{"compound": "KLi₄Cu₃Cl₁₂", "space_group": "Im-3, No. 204", "method": "r²SCAN", "nearest neighbours (Cu–Cl) [Å]": 2.25, "nearest neighbours (Li–Cl) [Å]": 2.55, "nearest neighbours (K–Cl) [Å]": 3.41}
{"compound": "RbBa₂NpS₅", "space_group": "Immm, No. 71", "method": "r²SCAN+rVV10 shifted to the HSE06 gap", "theoretical onset above band gap [eV]": 0.24, "onset of direct absorption at 10 per μm [eV]": 2.21, "direct absorption at 589 nm [per μm]": 9.1, "efficiency of an ideal solar cell 0.5 μm thick by direct absorption [%]": 25.3}
{"compound": "Mo₃Mn₃B₈", "space_group": "Pmm2, No. 25", "method": "r²SCAN", "log moment slope with log volume": 1.85, "hydrostatic bulk modulus [GPa]": 265}
{"compound": "AcCuCl₄", "space_group": "I4₁/a, No. 88", "method": "r²SCAN+rVV10 shifted to the HSE06 gap", "onset of direct absorption at 1 per μm [eV]": 4.59, "theoretical onset above band gap [eV]": 0.09, "onset of direct absorption at 10 per μm [eV]": 4.81, "direct absorption at 589 nm [per μm]": 0.00, "efficiency of an ideal solar cell 0.5 μm thick by direct absorption [%]": 0.0}
{"compound": "Ni₂PuO₆", "space_group": "Pnnm, No. 58", "method": "r²SCAN+U", "electrons per atom (filled shells, O 2p)": 4.6, "band centre from the Fermi level (filled shells, O 2p) [eV]": -3.14}
{"compound": "Pd₆PtAg", "space_group": "Fm-3m, No. 225", "method": "r²SCAN", "elastic constant (C11) [GPa]": 226, "elastic constant (C12) [GPa]": 157, "elastic constant (C44) [GPa]": 81.5}
{"compound": "La₃Ni₂In₄", "space_group": "C2/m, No. 12", "method": "r²SCAN", "volume [Å³ per atom]": 25.2}
{"compound": "CaReO₄Cl·2H₂O", "space_group": "Cmcm, No. 63", "method": "r²SCAN", "electron density of states mass [m_e]": 1.9, "effective density of conduction states at 300 K [per cm³]": 6.4e+19, "distance to the next conduction band [eV]": 0.11, "hole mass [m_e]": 14, "hole density of states mass [m_e]": 21, "effective density of valence states at 300 K [per cm³]": 2.4e+21}
{"compound": "AcWO₄", "space_group": "C2/c, No. 15", "method": "HSE", "sizes of the largest moments within atomic spheres (W) [μB]": 0.37}
{"compound": "CoPd₂Pt", "space_group": "P4mm, No. 99", "method": "r²SCAN", "sizes of spin moments (with spin-orbit coupling, Co) [μB]": 2.26, "sizes of spin moments (with spin-orbit coupling, Pt) [μB]": 0.34, "net spin moment (with spin-orbit coupling) [μB per formula unit]": 2.99}
{"compound": "BaAg₂Cl₆", "space_group": "Immm, No. 71", "method": "r²SCAN+rVV10", "nearest neighbours (Ag–Cl) [Å]": 2.38, "nearest neighbours (Ba–Cl) [Å]": 3.08}
{"compound": "Ni3Fe2Ti(PO4)6", "space_group": "R3", "method": "r²SCAN+U", "nearest neighbours (P–O) [Å]": 1.50, "nearest neighbours (Ti–O) [Å]": 1.85, "nearest neighbours (Ni–O) [Å]": 1.94, "nearest neighbours (Fe–O) [Å]": 2.02}
{"compound": "Zr₃Cu₈", "space_group": "Pnma, No. 62", "method": "r²SCAN", "formation energy [eV per atom]": -0.18}
{"compound": "La₃Mg₇Ag₂", "space_group": "R-3m, No. 166", "method": "r²SCAN", "reflectance (450 nm) [%]": 57, "reflectance (550 nm) [%]": 66, "reflectance (633 nm) [%]": 68, "reflectance (650 nm) [%]": 68}
{"compound": "TlNpTaO₆", "space_group": "Imma, No. 74", "method": "r²SCAN+U", "electrons per atom (filled shells, Np 5f)": 3.5, "band centre from the valence band top (filled shells, Np 5f) [eV]": -1.51, "electrons per atom (filled shells, Ta 5d)": 2.2, "band centre from the valence band top (filled shells, Ta 5d) [eV]": -3.72, "electrons per atom (filled shells, O 2p)": 4.7, "band centre from the valence band top (filled shells, O 2p) [eV]": -2.21}
{"compound": "C₁₅H₁₃ClN₄O₂", "space_group": "P-1, No. 2", "method": "r²SCAN with spin–orbit coupling", "valence spin splitting [meV]": 0.00, "valence spin splitting coefficient α [eV Å]": 0.00, "conduction spin splitting [meV]": 0.00, "conduction spin splitting coefficient α [eV Å]": 0.00}
{"compound": "Mg₂HfAl₅", "space_group": "I4/mmm, No. 139", "method": "r²SCAN", "remark": "metallic, and in good metals electrons carry most of the heat", "bulk over shear modulus": 1.77, "longitudinal sound speed [km/s]": 5.88, "transverse sound speed [km/s]": 3.34, "mean sound speed [km/s]": 3.71, "Debye temperature [K]": 424, "minimum lattice thermal conductivity [W/(m K)]": 1.0}
{"compound": "Dy₃CuGeS₇", "space_group": "P6₃, No. 173", "method": "r²SCAN", "electrons per atom (filled shells, S 3p)": 4.7, "band centre from the valence band top (filled shells, S 3p) [eV]": -2.78}
{"compound": "CdInPuBr₆", "space_group": "P-31c, No. 163", "method": "r²SCAN+rVV10", "electron mass (in the ab plane) [m_e]": 45}
{"compound": "LiNiF₄", "space_group": "P2₁/c, No. 14", "method": "r²SCAN+U", "mean spins with what they induce (Ni) [μB]": 1}
{"compound": "Ca₂Mg₃Cu₂", "space_group": "Cmmm, No. 65", "method": "r²SCAN", "nearest neighbours (Cu–Cu) [Å]": 2.48, "nearest neighbours (Ca–Cu) [Å]": 2.94, "nearest neighbours (Mg–Cu) [Å]": 2.99, "nearest neighbours (Mg–Mg) [Å]": 3.22}
{"compound": "C10H12CoNO7P", "space_group": "P-1", "method": "r²SCAN+rVV10", "electron mass (at 7° from a) [m_e]": 2.3, "electron mass (at 10° from the normal to the ac plane) [m_e]": 5.7}
{"compound": "Y₄Cu₃Au", "space_group": "Pmm2, No. 25", "method": "r²SCAN", "states at the Fermi level per eV per atom of its element (Y 4d)": 1.13, "states at the Fermi level per eV per atom of its element (Cu 3d)": 0.069, "states at the Fermi level per eV per atom of its element (Au 5d)": 0.055}
{"compound": "Mn₂Fe", "space_group": "I4/mmm, No. 139", "method": "r²SCAN", "field gradient Vzz (Mn) [×10²¹ V/m²]": -1.33, "field gradient's asymmetry (Mn)": 0.00, "quadrupole coupling size (Mn) [MHz]": 10.6, "highest NQR line (Mn) [MHz]": 3.19, "field gradient Vzz (Fe) [×10²¹ V/m²]": -2.23, "field gradient's asymmetry (Fe)": 0.00}
{"compound": "La2Bi2Ti3O12", "space_group": "I4/mmm", "method": "HSE", "theoretical band gap [eV]": 3.62}
{"compound": "Sc2FeIr5B2", "space_group": "P4/mbm", "method": "r²SCAN", "unscreened plasma energy of free electrons [eV]": 2.32, "least unscreened plasma energy over polarisations [eV]": 1.95, "lowest plasmon [eV]": 21.88, "sunlight absorbed by an opaque piece [%]": 48, "daylight through a 10 nm film [%]": 16, "width of hyperbolic range [eV]": 0.00}
{"compound": "Y4PI5", "space_group": "C2/m", "method": "r²SCAN+rVV10", "absorption of a small sphere in water (400 to 700 nm) [μm²/μm³]": 20, "absorption of a small sphere in water (700 to 1350 nm) [μm²/μm³]": 10}
{"compound": "FeSb", "space_group": "Pmma, No. 51", "method": "r²SCAN+rVV10", "net spin moment (with spin-orbit coupling) [μB per formula unit]": 2.65}
{"compound": "NdOs2", "space_group": "P63/mmc", "method": "r²SCAN", "states at the Fermi level [per eV per atom]": 0.98}
{"compound": "Sc₃MgRh₄", "space_group": "R-3m, No. 166", "method": "r²SCAN", "formation energy [eV per atom]": -0.98}
{"compound": "C15H13FO3S", "space_group": "P-1", "method": "r²SCAN+rVV10", "distance to the next valence band [eV]": 0.01}
{"compound": "Au(BF₄)F", "space_group": "P4/n, No. 85", "method": "r²SCAN", "formation energy [eV per atom]": -2.12}